Within PBEsol, ordered Hf₀.₂₅Ti₀.₇₅O₂ (No. 71) (+2.25% biaxial strain in the (001) plane, other dimensions held) is found to have a lowest optical-branch frequency at the BZ center (negative for an imaginary mode) of -188.3 cm^-1, a mean electronic dielectric constant ε∞ of 7.183 and a long-wavelength index of refraction (isotropic average) of 2.680.
Within SevenNet-0+D3(BJ) (machine-learned potential), WMo3S8 (Pmm2) is found to have a lowest optical-branch frequency at the BZ center (negative for an imaginary mode) of 29.63 cm^-1.
ordered Cd₀.₅Hg₀.₅S (No. 160) (+1% uniaxial strain along [11-20]) was studied in Stillinger-Weber (force field), where its lowest optical-branch frequency at the BZ center (negative for an imaginary mode) equals 74.13 cm^-1.
Within PBE, a 2D form of WSe₂ (tungsten diselenide) (+3% biaxial strain in its plane) is found to have a lowest optical-branch frequency at the BZ center (negative for an imaginary mode) of 163.5 cm^-1.
SnCuO₂ (No. 99) was studied in PBE+D3(BJ), where its lowest optical-branch frequency at the BZ center (negative for an imaginary mode) equals 147.5 cm^-1.
RhPtCu₂Al₈ (No. 21) was studied in MACE-MPA-0 (machine-learned potential), where its lowest optical-branch frequency at the BZ center (negative for an imaginary mode) equals 69.44 cm^-1.
hexagonal-diamond Ge (P63/mmc) was studied in PET-OMAD-S (machine-learned potential), where its lowest optical-branch frequency at the BZ center (negative for an imaginary mode) equals 59.75 cm^-1.
Within PBEsol, Ga₂AlP₃ (No. 119) (+0.75% biaxial strain in the (001) plane) is found to have a lowest optical-branch frequency at the BZ center (negative for an imaginary mode) of 97.60 cm^-1.